Simulation summary

At the r2SCAN+U level, BaFe(AsO4)2 (C2, monoclinic) shows a Ba 5p electron count per atom (filled states) of 6.0, an occupied Ba 5p band centre relative to the VBM of -10.37 eV, a Fe 3d electron count per atom (filled states) of 5.6, an occupied Fe 3d band centre relative to the VBM of -5.59 eV, an As 4s electron count per atom (filled states) of 0.5 and an occupied As 4s band centre relative to the VBM of -8.22 eV.
At the r2SCAN+rVV10 level, Ca8AsP3Br4 (R-3m, rhombohedral) shows an energy separation between the two highest valence bands of 0.00 eV.
At the r2SCAN+U+rVV10 level, Tl2Fe2Br7 (Cm, monoclinic) shows an electron DOS effective mass of 7.6 m₀, an effective density of states for electrons at T = 300 K of 5.3e+20 cm⁻³, an energy of the next same-spin conduction band above the lowest conduction band of 0.00 eV, an energy separation to the opposite-spin conduction band minimum of 1.36 eV, a hole effective mass of 4.4 m₀ and a valence-band density-of-states effective mass of 4.6 m₀.
According to r2SCAN meta-GGA, TaAsO4 (Pnna, orthorhombic) has a Ta 5d electron count per atom (filled states) of 2.3, an occupied Ta 5d band centre relative to the VBM of -3.89 eV, an As 4s electron count per atom (filled states) of 1.5, an occupied As 4s band centre relative to the VBM of -7.33 eV, an As 4p electron count per atom (filled states) of 1.6 and an occupied As 4p band centre relative to the VBM of -4.25 eV.